Computed values

With HSE06 on r2SCAN geometries, we obtain for an O atom (bonded to 1 In, 1 Ga and 1 Zn at 1.79 to 2.21 Å) in amorphous InGaZnO4 with a low mass density of 4.75 g cm⁻³ (defect-free, quenched sample 6) (remark: such values missed their lab check; a learned potential made the glass) an electric quadrupole coupling constant C_Q of the O-17 nucleus of 4.79 MHz.